When a C_N⁰ center (site 5 of 5) in Nb₃Mo₃CN₅ (No. 156) (48-atom cell, from the pure elements) is calculated with PET-MAD-S 1.6 (machine-learned potential), the defect formation energy is 0.93 eV.